DFT results

r2SCAN meta-GGA run on Ga₂O₃ in #12, monoclinic β-gallia structure, b < c < a, β = 104°, isotropic in-plane tensile strain in (010), stress-free along the normal (remark: past the first instability in r2SCAN) finished: distance between the Ga-O neighbours that the load stretches most (at 8% biaxial strain) = 2.256 Å, distance between the Ga-O neighbours that the load stretches most (at 8.5% biaxial strain) = 2.351 Å, distance between the Ga-O neighbours that the load stretches most (at 9% biaxial strain) = 2.432 Å, distance between the Ga-O neighbours that the load stretches most (at 10% biaxial strain) = 2.609 Å, distance between the Ga-O neighbours that the load stretches most (at 11% biaxial strain) = 2.780 Å, distance between the Ga-O neighbours that the load stretches most (at 12% biaxial strain) = 2.882 Å